At the transition-state theory on RPBE//r²SCAN+rVV10 level, the etch step (*Si)(*SiF)SiF2 + H2O(g) → (*Si)SiF2(OH) + *SiHF (H2O breaking the Si-Si chain bond; once the site has reacted with 1 F2) on Si(110) with a single fluorine atom chemisorbed on each first-layer silicon atom (1.25 nm² cell) (remark: r2SCAN+rVV10 missed its lab check on barriers) shows a log10 of the reaction rate per free site in s⁻¹ from the gas phase at 1 Torr and 25 °C of -28.3, a log10 of the reaction rate per free site in s⁻¹ from the gas phase at 1 Torr and 250 °C of -15.4 and a log10 of the reaction rate per free site in s⁻¹ from the gas phase at 1 Torr and 600 °C of -8.4.

According to transition-state theory on r²SCAN+rVV10, the reaction Fe(CO)5 → Fe(CO)4* + CO (neutral ligand's displacement) on α-cristobalite SiO2(101) with 4.9 single silanols per nm² (1.63 nm² cell) (remark: not checked against measurements) has a log10 of the reaction rate per free site in s⁻¹ from the gas at 1 Torr and 100 °C of -13.9, a log10 of the reaction rate per free site in s⁻¹ from the gas at 1 Torr and 200 °C of -10.6, a log10 of the reaction rate per free site in s⁻¹ from the gas at 1 Torr and 300 °C of -8.4, a log10 of the reaction rate per free site in s⁻¹ from the gas at 1 Torr and 400 °C of -6.9, a log10 of the rate constant in s⁻¹ from the adsorbed state at 100 °C of -8.4 and a log10 of the rate constant in s⁻¹ from the adsorbed state at 200 °C of -3.8.

At the transition-state theory on r²SCAN+rVV10 level, the etch step PF3(g) → F (on 1 Ga) + PF2 (on 1 As) (PF3 breaking its P-F bond) on adsorbate-free GaAs(110) (1.35 nm² cell) (remark: not checked against measurements) shows a log10 of the reaction rate per free site in s⁻¹ from the gas phase at 1 Torr and 25 °C of -2.2, a log10 of the reaction rate per free site in s⁻¹ from the gas phase at 1 Torr and 250 °C of -0.6, a log10 of the reaction rate per free site in s⁻¹ from the gas phase at 1 Torr and 600 °C of 0.4, a log10 of the rate constant in s⁻¹ for reaction from the adsorbed state at 25 °C of 0.8, a log10 of the rate constant in s⁻¹ for reaction from the adsorbed state at 250 °C of 5.7 and a log10 of the rate constant in s⁻¹ for reaction from the adsorbed state at 600 °C of 8.4.

At the transition-state theory on HSE06-D3(BJ)//r²SCAN+rVV10 with a ωB97M-V cluster correction level, the reaction SnCl4(g) → SnCl3* + Cl* (dissociative adsorption) at the two atoms of one dimer (bare Ge and bare Ge) on chlorine-passivated (2×1) reconstruction of the germanium (001) surface, outside the reaction site (2.56 nm² cell) (remark: r2SCAN+rVV10 missed its lab check on barriers) shows a log10 of the reaction rate per free site in s⁻¹ from the gas at 1 Torr and 400 °C of 4.1, a log10 of the reaction rate per free site in s⁻¹ from the gas at 1 Torr and 500 °C of 3.7, a log10 of the rate constant in s⁻¹ from the adsorbed state at 300 °C of 9.4, a log10 of the rate constant in s⁻¹ from the adsorbed state at 400 °C of 9.8 and a log10 of the rate constant in s⁻¹ from the adsorbed state at 500 °C of 10.1.